Computed values

Compound; Space group; Case; Method; Remark; Result; experiment
InGaS₂; #11; -; DFT (r2SCAN); -; bulk modulus K 23 GPa; -
GaSbO₃; #62; -; HSE06+D3; -; mean atomic volume 13.0 Å3/atom; -
LiHgZn₃InS₆; #1; -; hybrid DFT (HSE06); -; computed band gap E_g 2.62 eV; -
Ga₅O₆N; #12; (2 0 1) slab; r2SCAN+rVV10; -; γ_surf 1.39 J/m2; -
La₁₀Zn₆O₂₁; #42; -; r2SCAN+U; -; bulk modulus K 126 GPa; -
NaCaHO; #6; -; DFT (r2SCAN); -; bulk modulus K 54 GPa; -
Nd₃CuO₆; #12; -; DFT (r2SCAN); 4f moments left out; net magnetization 0.00 Bohr magnetons per atom; -
HfO2; Pbcn; -; hybrid DFT (HSE06); -; net magnetization 0.00 Bohr magnetons per atom; -
Bi₃O₄Cl; #13; -; hybrid DFT (HSE06); -; computed band gap E_g 3.50 eV; Bi3O4Cl (C2/c): band gap 2.79 eV (powder, indirect)
Ag2HgSI2; Cmc21; -; hybrid DFT (HSE06); -; computed minimum direct band gap 2.44 eV; -
Rb₈PdI₆; #221; -; hybrid DFT (HSE06); -; "computed minimum direct band gap 1.71 eV; bandgap calculated with spin–orbit coupling (SOC) 1.23 eV"; -
HoY₃Ti₄O₁₄; #15; -; DFT (r2SCAN); 4f moments left out; net magnetization 0.00 Bohr magnetons per atom; -
In3Ga4O9(AsO4); R-3; -; hybrid DFT (HSE06); -; computed band gap E_g 2.56 eV; -
PdZrTe; #129; -; DFT (r2SCAN); -; "ρ 8.36 g cm⁻³; decomposition energy ΔE_d (compound minus competing phases) 187 meV/atom; energy of cohesion 4.81 eV atom⁻¹; density of states at the Fermi level 0.39 per eV per atom"; -
Na₂BeI₄; #121; (1 0 1) slab; r2SCAN+rVV10; -; "EA (semi-local DFT) 2.16 eV; semilocal ionisation potential IP = E_vac − E_V 6.75 eV"; -
Pt₄CuAl; #8; -; DFT (r2SCAN); -; net magnetization 0.00 Bohr magnetons per atom; -